We ran HSE06 hybrid DFT on olivine Mg₂SiO₄ and found that its high-frequency dielectric constant is 2.68, its min ω_opt(Γ) is 99 1/cm and its ω_max(Γ) with LO–TO splitting is 1082 1/cm.
When Pb₃O₄ in P4₂/mbc is calculated with r²SCANh, the high-frequency dielectric constant is 4.95.
We ran r²SCANh on Li₅TaO₅ in C2/m and found that its high-frequency dielectric constant is 3.27, its min ω_opt(Γ) is 119 1/cm and its ω_max(Γ) with LO–TO splitting is 841 1/cm.
When FeSbO4 in Cmmm is calculated with HSE06, on the structure from r²SCAN+U, the high-frequency dielectric constant is 4.66.
We ran HSE06, on the structure from r²SCAN+U on Cs₂V₅O₁₃ in I4mm and found that its high-frequency dielectric constant is 3.28.
We ran HSE06 hybrid DFT on La₃WO₇ in Pnma and found that its high-frequency dielectric constant is 4.83, its min ω_opt(Γ) is 52 1/cm and its ω_max(Γ) with LO–TO splitting is 765 1/cm.
When AlNbO₄ in P2/c is calculated with HSE06 hybrid DFT, the high-frequency dielectric constant is 4.35, the min ω_opt(Γ) is 156 1/cm and the ω_max(Γ) with LO–TO splitting is 894 1/cm.
When Ba2VO4 in P21/c is calculated with HSE06, on the structure from r²SCAN+U, the high-frequency dielectric constant is 3.70.
We ran r²SCANh on SrNb2O4 in Pbcm and found that its high-frequency dielectric constant is 7.62, its min ω_opt(Γ) is 44 1/cm and its ω_max(Γ) with LO–TO splitting is 718 1/cm.
We ran r2SCAN meta-GGA on ScAlO₃ in R3c and found that its high-frequency dielectric constant is 3.91, its min ω_opt(Γ) is 242 1/cm, its ω_max(Γ) with LO–TO splitting is 804 1/cm and its mean infrared-active phonon frequency is 352 1/cm.
When Ga₂SiSe in I4̄2d is calculated with r²SCANh, the high-frequency dielectric constant is 10.26, the min ω_opt(Γ) is 75 1/cm and the ω_max(Γ) with LO–TO splitting is 424 1/cm.
When zinc-blende AlAs is calculated with r2SCAN meta-GGA, the high-frequency dielectric constant is 8.20, the min ω_opt(Γ) is 358 1/cm and the ω_max(Γ) with LO–TO splitting is 399 1/cm. As measured, it has an electronic permittivity of 8.2 (zinc-blende).
When Ag₂CdGeSe₄ in Pc is calculated with r2SCAN meta-GGA, the high-frequency dielectric constant is 7.94.
We ran r²SCANh on Li₇BiO₆ in R3 and found that its high-frequency dielectric constant is 3.22, its min ω_opt(Γ) is 180 1/cm and its ω_max(Γ) with LO–TO splitting is 753 1/cm.
We ran HSE06, on the structure from r²SCAN+U on NaYMnWO₆ in P2₁ and found that its high-frequency dielectric constant is 4.26.
We ran HSE06, on the structure from r²SCAN+U on Cu₃TiO₄ in P2/m and found that its high-frequency dielectric constant is 5.86.
When InVO₄-III is calculated with r²SCANh, the high-frequency dielectric constant is 3.69, the min ω_opt(Γ) is 110 1/cm and the ω_max(Γ) with LO–TO splitting is 1033 1/cm.
When CaNbO4 in P21/c is calculated with HSE06 hybrid DFT, the high-frequency dielectric constant is 4.03, the min ω_opt(Γ) is 64 1/cm and the ω_max(Γ) with LO–TO splitting is 956 1/cm.
When ScInS₃ in Cmc2₁ is calculated with r2SCAN meta-GGA, the high-frequency dielectric constant is 6.19.
When ScNb₂O₆ in P4₂/mnm is calculated with PBEsol+U, the high-frequency dielectric constant is 5.91, the min ω_opt(Γ) is 90 1/cm and the ω_max(Γ) with LO–TO splitting is 790 1/cm.
We ran HSE06 hybrid DFT on Bi₂W₃O₁₂ in P2₁/c and found that its high-frequency dielectric constant is 4.35, its min ω_opt(Γ) is 35 1/cm and its ω_max(Γ) with LO–TO splitting is 1002 1/cm.
When Ca3MoO6 in R-3 is calculated with r2SCAN meta-GGA, the high-frequency dielectric constant is 4.00, the min ω_opt(Γ) is 112 1/cm and the ω_max(Γ) with LO–TO splitting is 778 1/cm.
When sulvanite Cu₃NbSe₄ is calculated with HSEsol, the high-frequency dielectric constant is 6.24, the min ω_opt(Γ) is 75 1/cm and the ω_max(Γ) with LO–TO splitting is 334 1/cm.
When Gd2SnO5 in C2/c is calculated with HSE06, on the structure from r²SCAN+U, the high-frequency dielectric constant is 3.92.
We ran r2SCAN meta-GGA on BaLu2O4 in Pnma and found that its high-frequency dielectric constant is 4.09, its min ω_opt(Γ) is 50 1/cm and its ω_max(Γ) with LO–TO splitting is 576 1/cm.
When Li₂MgGeTe₄ in I4̄ is calculated with HSE06 hybrid DFT, the high-frequency dielectric constant is 5.80, the min ω_opt(Γ) is 46 1/cm and the ω_max(Γ) with LO–TO splitting is 340 1/cm.
When double perovskite Ca₂NiWO₆ is calculated with HSE06, on the structure from r²SCAN+U, the high-frequency dielectric constant is 4.40.
When ZnHf₂O₅ in Cmcm is calculated with HSE06 hybrid DFT, the high-frequency dielectric constant is 3.64, the min ω_opt(Γ) is 38 1/cm and the ω_max(Γ) with LO–TO splitting is 789 1/cm.
We ran HSE06 hybrid DFT on orthopyroxene MgGeO₃ and found that its high-frequency dielectric constant is 2.98, its min ω_opt(Γ) is 60 1/cm and its ω_max(Γ) with LO–TO splitting is 929 1/cm.
When Na₂Te₂O₇ in Imma is calculated with r²SCANh, the high-frequency dielectric constant is 3.32, the min ω_opt(Γ) is 88 1/cm and the ω_max(Γ) with LO–TO splitting is 874 1/cm.
We ran r2SCAN meta-GGA on MgGa₂O₄ in P4₁22 and found that its high-frequency dielectric constant is 3.56, its lowest optical phonon frequency is 137 1/cm and its ω_max(Γ) with LO–TO splitting is 748 1/cm.
When Na₂HgSnS₄ in I4̄ is calculated with HSEsol, the high-frequency dielectric constant is 4.43, the min ω_opt(Γ) is 52 1/cm and the ω_max(Γ) with LO–TO splitting is 384 1/cm.